With r2SCAN, we obtain for an ultrathin sheet of Br1 I1 Pb1 (remark: doubtful) an ionization potential of 6.77 eV.
Calculations on an ultrathin sheet of ordered MoS0.5Se1.5 with HSE06 (remark: doubtful) yield an ionization potential of 6.05 eV.
Calculations on a sheet of AsSbSeTe2 with r2SCAN (remark: doubtful) yield an ionization potential of 5.70 eV.
Calculations on a sheet of BiSbSeTe2 with r2SCAN yield an ionization potential of 5.34 eV.
Calculations on an ultrathin sheet of yttrium(III) sulfide (Y2S3) with vdW-DF-cx yield an ionization potential of 7.21 eV.
Calculations on an ultrathin sheet of Sb2 Se1 Te2 with HSE06@PBE yield an ionization potential of 5.17 eV.
Calculations on a sheet of WSeTe with PBEsol (remark: doubtful) yield an ionization potential of 4.66 eV.
Calculations on a sheet of MoSSe with HSE06 (remark: doubtful) yield an ionization potential of 6.40 eV.